Calculated properties

When Hf6ZnAl (space group No. 123) is calculated with r²SCAN, the real permittivity ε′ at 633 nm is -0.48 and the imaginary relative permittivity (2nk) at 633 nm is 27.
When SrPt2Si2 (space group No. 129) is calculated with r²SCAN, the real permittivity ε′ at 633 nm is -9.2 and the imaginary relative permittivity (2nk) at 633 nm is 13.
When YFe2P2 (space group No. 139) is calculated with r²SCAN, the real permittivity ε′ at 633 nm is 0.99 and the imaginary relative permittivity (2nk) at 633 nm is 17.
We ran r²SCAN on WNi4Pt4 (space group No. 139) and found that its real permittivity ε′ at 633 nm is -9.1 and its imaginary relative permittivity (2nk) at 633 nm is 40.